Q: What does r2SCAN+rVV10 give for SrNi (P6_3/mmc, hexagonal)?
A: The density is 4.32 g/cm^3, the formation energy with respect to competing phases is 8 meV per atom, the E_coh is 3.44 eV atom⁻¹ and the density of states at the Fermi level is 0.45 per eV per atom.

Q: What does r²SCAN give for KCdZn2(BO3)2F (P-31c, trigonal)?
A: The position of the hole polaron level relative to the valence band edge is 1.65 eV and the hole self-trapping energy is 0.58 eV.

Task: estimate the r²SCAN result for TiO2 (C2/m, monoclinic).
Answer: bulk modulus 99 GPa
When TiO2 (rutile, P42/mnm) is measured, the bulk modulus is 206 GPa.

Task: estimate the a fit to the RPA's screening (on r2SCAN's bands) result for LiSrCdInSe4 (I-4, tetragonal).
Answer: screening parameter μ 1.18 Å⁻¹

Task: estimate the r2SCAN+rVV10 result for a CdAl2SiP4(210) slab (Pc, monoclinic).
Answer: surface energy 0.92 J m⁻²

Task: estimate the a search for surface states (r2SCAN) result for Mg9Sb2PN3 (P4/mmm, tetragonal).
Answer: calculated energy range of the band gap covered by surface states 0.46 eV, calculated band gap narrowing due to occupied surface states 0.00 eV and calculated extent of unoccupied surface states into the band gap 0.46 eV

Q: What does HSE06 give for GaGeS (R-3m, rhombohedral)?
A: The calculated bandgap energy is 0.69 eV.

Q: What does derived from HSE06, and from the study of doping limits (r2SCAN+rVV10, against HSE06's band edges) give for Li2MgSnSe4 (Pmn2_1, orthorhombic)?
A: The Fermi energy range ΔE_F between the two doping limits is 1.11 eV.

Q: What does HSE06 give for Rb2MgO2 (P4_2/mbc, tetragonal)?
A: The net magnetization is 0.00 μB/atom.

Task: estimate the HSE06 with spin-orbit coupling where it matters, at 300 K result for AgCuMgSiTe3Se (P1, triclinic).
Answer: m*_DOS,h (HSE06) 0.47 m_0

Q: What does r²SCAN give for the (11-21) surface of Ti2Be3Ga (P63/mmc)?
A: The surface energy is 2.41 J m⁻².

Q: What does HSE06 give for Mg2RuF6 (P4_2/mnm, tetragonal)?
A: The calculated smallest direct gap is 4.12 eV and the calculated electronic band gap E_g with SOC included is 3.98 eV.